Simulation summary

compound  case  method  remark  result
additional N atom in a-W36Si14N50  averaged over supercells, no ZPE correction  RPBE on rescaled r2SCAN geometries  not checked against measurements; the glass itself settled at a site, which makes this unsure; a learned potential made the glass  solution energy at the most stable site (per atom, from N2 gas) -0.92 eV
an extra N atom in amorphous Ru37Ta37N26  mean over cells, without zero-point energy  PBEsol on rescaled r2SCAN geometries  not checked against measurements; a learned potential made the glass  solution energy at the most stable site (per atom, from N2 gas) -1.38 eV
an extra He atom in amorphous Ti35Si22N43  mean over cells, without zero-point energy  PBEsol on rescaled r2SCAN geometries  not checked against measurements; the glass itself settled at a site, which makes this unsure; a most stable site has a host atom moved to another place, and a lower one may have been missed; a lowest site has an imaginary mode, so a lower one may exist; a learned potential made the glass  solution energy at the most stable site (per atom, from He gas) 0.40 eV
an extra F atom in amorphous Cu50Ta50  in one cell, at the most stable site, with nearby atoms Ta 2.14, Ta 2.15, Ta 2.23, Ta 2.26 Å away, without zero-point energy  RPBE on rescaled r2SCAN geometries  not checked against measurements; a learned potential made the glass  solution energy at the most stable site (per atom, from F2 gas) -2.00 eV
additional H atom in a-TaC  before zero-point correction, for one supercell, atom in its lowest-energy position 1.93 Å, 2.00 Å and 2.05 Å from three nearby Ta atoms  r2SCAN meta-GGA  not checked against measurements; a learned potential made the glass  solution energy at the most stable site (per atom, from H2 gas) -0.39 eV